Simulation summary

When Mg2ZnTe3 (Cc) (temperature: 300, mass of: Zn, mass: 24.3) is calculated with Boltzmann equation in r2SCAN, with Zn's mass set to 24.3, the four-phonon scattering fraction for heat-carrying modes at 300 K from the Boltzmann transport equation with r2SCAN and an altered atomic mass for one element is 17.6 %, the mean free path Λ50 at which the normalized cumulative κ_lat reaches 0.5 (r²SCAN BTE, one element's mass modified, T = 300 K) is 174.6 nm, the BTE-calculated LTC along the a axis at 300 K using r2SCAN with one element assigned a different mass is 13.14 W/(m·K), the κL along b at 300 K (r2SCAN, phonon BTE, modified mass for one element) is 11.45 W/(m·K) and the lattice thermal conductivity along the c axis at 300 K (BTE, r2SCAN, one element's mass modified) is 13.10 W/(m·K).
When ordered Mg0.125Cd0.875O (P3m1) (temperature: 300, mass of: Mg, mass: 112.4) is calculated with Boltzmann equation in r2SCAN, with Mg's mass set to 112.4, the four-phonon scattering fraction for heat-carrying modes at 300 K from the Boltzmann transport equation with r2SCAN and an altered atomic mass for one element is 16.7 %, the mean free path Λ50 at which the normalized cumulative κ_lat reaches 0.5 (r²SCAN BTE, one element's mass modified, T = 300 K) is 22.1 nm, the BTE-calculated LTC along the a axis at 300 K using r2SCAN with one element assigned a different mass is 7.03 W/(m·K), the κL along b at 300 K (r2SCAN, phonon BTE, modified mass for one element) is 7.03 W/(m·K) and the lattice thermal conductivity along the c axis at 300 K (BTE, r2SCAN, one element's mass modified) is 9.59 W/(m·K).
When Hg2MgTe3 (Cc) (temperature: 300, mass of: Mg, mass: 200.6) is calculated with Boltzmann equation in r2SCAN, with Mg's mass set to 200.6, the four-phonon scattering fraction for heat-carrying modes at 300 K from the Boltzmann transport equation with r2SCAN and an altered atomic mass for one element is 37.0 %, the mean free path Λ50 at which the normalized cumulative κ_lat reaches 0.5 (r²SCAN BTE, one element's mass modified, T = 300 K) is 25.0 nm, the BTE-calculated LTC along the a axis at 300 K using r2SCAN with one element assigned a different mass is 0.75 W/(m·K), the κL along b at 300 K (r2SCAN, phonon BTE, modified mass for one element) is 0.72 W/(m·K) and the lattice thermal conductivity along the c axis at 300 K (BTE, r2SCAN, one element's mass modified) is 0.78 W/(m·K).
We ran Boltzmann equation in r2SCAN, with Sr's mass set to 300 on Mo5SrO8 (P2_1/c) (temperature: 300, mass of: Sr, mass: 300.0) and found that its four-phonon scattering fraction for heat-carrying modes at 300 K from the Boltzmann transport equation with r2SCAN and an altered atomic mass for one element is 3.3 % and its mean free path Λ50 at which the normalized cumulative κ_lat reaches 0.5 (r²SCAN BTE, one element's mass modified, T = 300 K) is 53.9 nm.
When CdMg2Te3 (Cc) (temperature: 300, mass of: Mg, mass: 112.4) is calculated with Boltzmann equation in r2SCAN, with Mg's mass set to 112.4, the four-phonon scattering fraction for heat-carrying modes at 300 K from the Boltzmann transport equation with r2SCAN and an altered atomic mass for one element is 20.9 %, the mean free path Λ50 at which the normalized cumulative κ_lat reaches 0.5 (r²SCAN BTE, one element's mass modified, T = 300 K) is 154.7 nm, the BTE-calculated LTC along the a axis at 300 K using r2SCAN with one element assigned a different mass is 6.21 W/(m·K), the κL along b at 300 K (r2SCAN, phonon BTE, modified mass for one element) is 6.09 W/(m·K) and the lattice thermal conductivity along the c axis at 300 K (BTE, r2SCAN, one element's mass modified) is 6.37 W/(m·K).